First-principles data

According to transition-state theory on r2SCAN+rVV10 (no better than guessing on published processes), the initial uptake of (1,3-cyclohexadiene)(p-cymene)ruthenium after the inhibitor aniline (100 Pa; a full layer wherever it stays) on bare Ru(0001) versus amorphous SiO2 with 4.1 OH per nm² (precursor at 10 Pa) (remark: this method missed its lab check on sticking probabilities; first steps on ideal surfaces, not a film's selectivity; one patch of a glass that a learned potential made; the limits are for a further step that takes 1 s or no time; the slab has a lower form; this approach missed its lab check on selectivity; uptake on Ru(0001) may be too high; uptake on SiO2 may be too low) has a lower limit of the common logarithm of the Ru(0001)-to-SiO2 uptake-rate ratio at 150 °C of -0.1, a lower limit of the common logarithm of the Ru(0001)-to-SiO2 uptake-rate ratio at 250 °C of 0.0, a lower limit of the common logarithm of the Ru(0001)-to-SiO2 uptake-rate ratio at 350 °C of 0.1, an upper bound on log10 of the uptake-rate ratio, Ru(0001) to SiO2, at 150 °C of 5.8, an upper bound on log10 of the uptake-rate ratio, Ru(0001) to SiO2, at 250 °C of 7.2 and an upper bound on log10 of the uptake-rate ratio, Ru(0001) to SiO2, at 350 °C of 8.3.